Simulation summary

formula & space group & method & result \\
\hline
Ti4W4Co4Ni3Pt & Immm & MACE-MPA-0 (machine-learned potential) & arithmetic mean of the Voigt and Reuss shear moduli 75.73 GPa; Hill-averaged Young's modulus 203.5 GPa; maximum zone-centre vibrational frequency of the computational cell 255.2 cm^-1; energy relative to the composition-weighted average of TiWCoPt and TiWCoNi in their Pmmm forms 4.196 meV per atom; ν$_{VRH}$ 0.343; v$_{L}$ (polycrystal) 5.196 km s⁻¹ \\
GaAl$_{3}$AsPSb$_{2}$ & No. 8 & PET-OMat-S (machine-learned potential) & arithmetic mean of the Voigt and Reuss shear moduli 32.85 GPa; Hill-averaged Young's modulus 82.58 GPa; maximum zone-centre vibrational frequency of the computational cell 401.5 cm^-1; energy relative to the composition-weighted average of GaAl$_{3}$As$_{2}$Sb$_{2}$ and GaAl$_{3}$P$_{2}$Sb$_{2}$ in their Cm forms -2.816 meV per atom; ν$_{VRH}$ 0.257; empirical Vickers hardness estimate 4.961 GPa \\
Ca$_{2}$RhPd$_{3}$Ge$_{4}$ & No. 115 & PET-OMat-S (machine-learned potential) & arithmetic mean of the Voigt and Reuss shear moduli 26.37 GPa; Hill-averaged Young's modulus 72.16 GPa; elastic constant C$_{11}$ 114.6 GPa; elastic constant C$_{12}$ 64.01 GPa; elastic constant C$_{13}$ 87.95 GPa; elastic constant C$_{33}$ 133.2 GPa \\
RbAuS$_{2}$ & No. 127 & PET-OMat-S (machine-learned potential) & arithmetic mean of the Voigt and Reuss shear moduli 10.50 GPa; Hill-averaged Young's modulus 27.45 GPa; elastic constant C$_{11}$ 30.12 GPa; elastic constant C$_{12}$ 13.76 GPa; elastic constant C$_{13}$ 11.35 GPa; elastic constant C$_{33}$ 105.2 GPa \\
La$_{2}$LuNiAl$_{3}$Ge$_{2}$ & No. 38 & PET-OMat-S (machine-learned potential) & arithmetic mean of the Voigt and Reuss shear moduli 36.69 GPa; Hill-averaged Young's modulus 94.65 GPa; maximum zone-centre vibrational frequency of the computational cell 301.1 cm^-1; energy relative to the composition-weighted average of Lu$_{3}$NiAl$_{3}$Ge$_{2}$ and La$_{3}$NiAl$_{3}$Ge$_{2}$ in their P$\bar{6}$2m forms 7.000 meV per atom; ν$_{VRH}$ 0.290; v$_{L}$ (polycrystal) 4.380 km s⁻¹ \\
Ti$_{2}$CoNiGe$_{2}$ & No. 26 & PET-OMat-S (machine-learned potential) & arithmetic mean of the Voigt and Reuss shear moduli 73.61 GPa; Hill-averaged Young's modulus 190.7 GPa; maximum zone-centre vibrational frequency of the computational cell 304.3 cm^-1; ν$_{VRH}$ 0.296; v$_{L}$ (polycrystal) 5.967 km s⁻¹; polycrystalline shear wave velocity 3.215 km s⁻¹ \\
Hf2PtGa2 & C2/m & SevenNet-l3i5 (machine-learned potential) & arithmetic mean of the Voigt and Reuss shear moduli 25.13 GPa; Hill-averaged Young's modulus 70.66 GPa; ν$_{VRH}$ 0.406; v$_{L}$ (polycrystal) 3.548 km s⁻¹; polycrystalline shear wave velocity 1.410 km s⁻¹; Θ$_{D}$ (elastic) 180.9 K \\
Mo5Ag & P2/m & MACE-MPA-0 (machine-learned potential) & arithmetic mean of the Voigt and Reuss shear moduli 73.08 GPa; Hill-averaged Young's modulus 198.1 GPa; ν$_{VRH}$ 0.356; v$_{L}$ (polycrystal) 5.673 km s⁻¹; polycrystalline shear wave velocity 2.685 km s⁻¹; Θ$_{D}$ (elastic) 356.6 K \\
Cu3AgAl4O8 & R-3m & DFT-PBEsol & arithmetic mean of the Voigt and Reuss shear moduli 78.42 GPa; Hill-averaged Young's modulus 205.2 GPa; elastic constant C$_{11}$ 297.8 GPa; elastic constant C$_{12}$ 78.82 GPa; elastic constant C$_{13}$ 90.18 GPa; elastic constant C$_{33}$ 556.1 GPa \\
Rh$_{8}$Cu & No. 139 & SevenNet-l3i5 (machine-learned potential) & arithmetic mean of the Voigt and Reuss shear moduli 95.83 GPa; Hill-averaged Young's modulus 254.1 GPa; elastic constant C$_{11}$ 403.9 GPa; elastic constant C$_{12}$ 119.2 GPa; elastic constant C$_{13}$ 207.6 GPa; elastic constant C$_{33}$ 313.6 GPa \\
Mg3AlSc2Cd2 & Immm & PET-OMAD-S (machine-learned potential) & arithmetic mean of the Voigt and Reuss shear moduli 28.98 GPa; Hill-averaged Young's modulus 74.32 GPa; maximum zone-centre vibrational frequency of the computational cell 258.6 cm^-1; ν$_{VRH}$ 0.282; v$_{L}$ (polycrystal) 4.760 km s⁻¹; polycrystalline shear wave velocity 2.621 km s⁻¹ \\
Sb$_{3}$AsAg$_{4}$Se$_{8}$ & No. 166 & PET-OMat-S (machine-learned potential) & arithmetic mean of the Voigt and Reuss shear moduli 18.49 GPa; Hill-averaged Young's modulus 50.11 GPa; elastic constant C$_{11}$ 92.68 GPa; elastic constant C$_{12}$ 45.38 GPa; elastic constant C$_{13}$ 44.87 GPa; elastic constant C$_{33}$ 68.65 GPa \\
PtCoAl$_{3}$ & No. 11 & PET-OMat-S (machine-learned potential) & arithmetic mean of the Voigt and Reuss shear moduli 68.15 GPa; Hill-averaged Young's modulus 176.0 GPa; maximum zone-centre vibrational frequency of the computational cell 371.6 cm^-1; ν$_{VRH}$ 0.291; v$_{L}$ (polycrystal) 5.587 km s⁻¹; polycrystalline shear wave velocity 3.032 km s⁻¹ \\
VNi8 & I4/mmm & MEAM (force field) & arithmetic mean of the Voigt and Reuss shear moduli 98.35 GPa; Hill-averaged Young's modulus 251.6 GPa; elastic constant C$_{11}$ 307.9 GPa; elastic constant C$_{12}$ 120.4 GPa; elastic constant C$_{13}$ 133.8 GPa; elastic constant C$_{33}$ 317.6 GPa \\
Sc3In2Al2N7 & R-3m & MACE-MPA-0 (machine-learned potential) & arithmetic mean of the Voigt and Reuss shear moduli 124.8 GPa; Hill-averaged Young's modulus 310.7 GPa; elastic constant C$_{11}$ 381.6 GPa; elastic constant C$_{12}$ 135.0 GPa; elastic constant C$_{13}$ 91.24 GPa; elastic constant C$_{33}$ 424.9 GPa \\
Sr$_{2}$ScAgTe$_{4}$ & No. 10 & PET-OMAD-S (machine-learned potential) & arithmetic mean of the Voigt and Reuss shear moduli 21.06 GPa; Hill-averaged Young's modulus 54.56 GPa; maximum zone-centre vibrational frequency of the computational cell 209.0 cm^-1; ν$_{VRH}$ 0.295; v$_{L}$ (polycrystal) 3.553 km s⁻¹; polycrystalline shear wave velocity 1.915 km s⁻¹ \\